First-principles data

When Pb$_{2}$SnSSe$_{2}$ (11-20) (space group #164) (8.5 Å thick) is calculated with HSE06 hybrid DFT, the calculated band gap is 1.39 eV.
We ran rev-vdW-DF2 on TiNb$_{2}$CN$_{2}$ (110) (space group #139) (6.5 Å thick) (remark: doubtful: it includes the strain energy of another functional's geometry) and found that its surface energy is 1.84 J/m².
We ran r2SCAN meta-GGA on SrAgCu (11-20) (space group #187) (13.4 Å thick) and found that its density of states within about 0.2 eV of the Fermi level is 0.359 states/eV per atom.
When Na15PbLi16S16 (space group I4mm) is calculated with DFT-LDA, the largest spin moment on one atom is 0.166 μB.
When LaRuIrAsP (space group #20) is calculated with rVV10+SOC, the formation energy is -0.78 eV per atom.
When the (11-20) surface of Ti4SiC2S (space group P-6m2) (6.2 Å film) is calculated with HSEsol (remark: doubtful: it includes the strain energy of another functional's geometry), the surface energy is 2.64 J/m².
We ran SevenNet-0 (machine-learned potential) on Ba2CaRuFe2O9 (space group P-3m1) and found that its elastic constant C44 is 28.54 GPa, its highest zone-centre vibration of the computed cell is 626.0 cm⁻¹, its Poisson's ratio (Hill average) is 0.350, its longitudinal speed of sound in a polycrystal is 5.532 km/s, its transverse speed of sound in a polycrystal is 2.659 km/s and its elastic Debye temperature is 378.5 K.
When CoPtF$_{6}$ (10-10) (space group #148) (5.8 Å thick) is calculated with HISS, the magnetic moment is 0.50 μB per atom.